First-principles data

r2SCAN+rVV10 gives SiF4 on bare C-type (bixbyite) In2O3(111) (coverage 0.56 per nm², intact) (remark: not checked against measurements; at best metastable, as a reacted form is lower in r2SCAN+rVV10) an adsorbate binding energy Eb (more negative = stronger binding) of -1.58 eV.

RPBE//rev-vdW-DF2 gives Al(CH3)2Cl adsorbed on Al/Sc-terminated Al3Sc(111) precovered with 2.5 (MeCp) per nm² (2.03 nm² cell) (remark: the same calculation in rev-vdW-DF2 missed its lab check on clean surfaces; the surface itself rearranges; the layer rearranges into a higher form than its reference, and a lower one may exist; may include a further rebuilding of the surface) an adsorption energy ΔE_ads (exothermic negative) of 0.68 eV.

r2SCAN+rVV10 predicts that octafluorocyclobutane adsorbed on hydroxylated wurtzite ZnO(0001), with 5.6 bridging OH per nm² (coverage 0.92 per nm², intact) (remark: not checked against measurements; the slab has an unscreened polarization field) has an adsorbate binding energy Eb (more negative = stronger binding) of -0.57 eV.

rev-vdW-DF2 gives Si3H8 adsorbed on Cl-precovered (9.1 nm⁻²) Si-terminated NbSi2(10-12) (1.53 nm² cell) (remark: this method missed its lab check on clean surfaces; the surface itself rearranges; an adsorbed state may be short-lived; it may split as it lands; the layer has a lower arrangement that the search missed; the search may have missed a lower arrangement of the layer; may include a further rebuilding of the surface) an adsorption energy ΔE_ads (exothermic negative) of -0.50 eV.

rev-vdW-DF2//r2SCAN+rVV10 predicts that CF2 on bare (unpassivated) zincblende ZnS(110) (coverage 0.82 per nm², intact) (remark: the same calculation in r2SCAN+rVV10 missed its lab check; a bond of the surface opens) has an adsorbate binding energy Eb (more negative = stronger binding) of -0.90 eV.

RPBE//rev-vdW-DF2 gives AlCl3 adsorbed on Al-terminated γ-TiAl(110) precovered with 4.4 N(CH3)2 per nm² (1.37 nm² cell) (remark: the same calculation in rev-vdW-DF2 missed its lab check on clean surfaces; the surface itself rearranges; the layer rearranges into a higher form than its reference, and a lower one may exist) an adsorption energy ΔE_ads (exothermic negative) of 0.53 eV.

r2SCAN+rVV10//rev-vdW-DF2 predicts that CO adsorbed on Rh(111) with an O precoverage of 11.9 nm⁻² (1.01 nm² cell) (remark: the same calculation in rev-vdW-DF2 missed its lab check on clean surfaces; the slab's lower magnetic state isn't used) has an adsorption energy ΔE_ads (exothermic negative) of -1.70 eV and a change in adsorption energy relative to the clean surface (positive = weaker binding) of 0.60 eV.

r2SCAN+rVV10 predicts that Sn(NMe2)4 adsorbed on aminated monoclinic HfO2(001), with 3.8 bridging NH2 and 3.8 bridging OH per nm² (coverage 0.95 per nm², intact) (remark: not checked against measurements; the surface is metastable, as it has a lower form; at best metastable, as a reacted form is lower in r2SCAN+rVV10) has an adsorbate binding energy Eb (more negative = stronger binding) of -1.30 eV.

r2SCAN+rVV10//rev-vdW-DF2 gives SiHCl3/CO-covered δ-Ni2Si(100) (b < a < c, Ni-terminated, 5.7 CO/nm²) (1.05 nm² cell) (remark: the same calculation in rev-vdW-DF2 missed its lab check on clean surfaces; the layer rearranges into a higher form than its reference, and a lower one may exist; it may split as it lands) an adsorption energy ΔE_ads (exothermic negative) of -0.79 eV.

rev-vdW-DF2 gives Ni(iPr-dad)2 adsorbed on Al/Ni-terminated NiAl(110) precovered with 7.3 CH3 per nm² (1.64 nm² cell, iPr-dad: 1,4-diisopropyl-1,4-diazabutadiene) (remark: this method missed its lab check on clean surfaces) an adsorption energy ΔE_ads (exothermic negative) of -0.75 eV and a change in adsorption energy relative to the clean surface (positive = weaker binding) of 0.41 eV.

HSE06-D3//r2SCAN+rVV10 predicts that GaMe3 adsorbed on bare tetragonal SrTiO3(001), SrO-ended (coverage 0.83 per nm², intact) (remark: not checked against measurements; the real surface's reconstruction is left out) has an adsorbate binding energy Eb (more negative = stronger binding) of -2.54 eV.

rev-vdW-DF2 gives TiI4 adsorbed on Si-terminated C54-TiSi2(111) precovered with 17.6 H per nm² (1.36 nm² cell) (remark: this method missed its lab check on clean surfaces; the surface itself rearranges; it may split as it lands; the layer has a lower arrangement that the search missed; the search may have missed a lower arrangement of the layer; may include a further rebuilding of the surface) an adsorption energy ΔE_ads (exothermic negative) of -0.61 eV.